DFT results

compound	symmetry	theory	result
AlCu4La	No. 65	r2SCAN meta-GGA	L* 79; CIELAB a* 10; b* 10; chroma C* 14
Nb2Pd6Ru	No. 12	r2SCAN meta-GGA	Nb 4d PDOS at EF (states/eV/Nb atom) 0.99; Ru 4d PDOS at EF (states/eV/Ru atom) 1.18; Pd 4d PDOS at EF (states/eV/Pd atom) 0.39
AcNaS4Sr2	No. 10	r2SCAN+rVV10	hole mass 5° off [101] 0.83 m_e; hole eff. mass (b direction) 2.1 m_e; hole mass 4° off [10−1] 3.0 m_e
Ga4NiSc	No. 63	r2SCAN meta-GGA	modulus of elasticity in shear 50.9 GPa; Young's modulus 131 GPa; Poisson ratio (ν) 0.29; crystallographic density Dx 6.71 g/cm3; hydrostatic bulk modulus 104 GPa; universal elastic anisotropy index 0.45